crystal & case & theory & H-Be bond length (3 nearest Be atoms) [Å] & k_stretch(H–Be) for the 3 nearest Be atoms [eV/Å²] & H-O bond length (3 nearest O atoms) [Å] & k_stretch(H–O) for the 3 nearest O atoms [eV/Å²] & hydrogen–oxygen separation for the 4th to 6th closest neighbouring oxygen atoms [Å] & k_stretch(H–O) for the 4th–6th nearest O [eV/Å²] \\
\hline
wurtzite beryllia & H_{i}, charge -1 & r²SCAN & 1.43 & 3.9 & 2.01 & 4.8 & 2.03 & 5.6 \\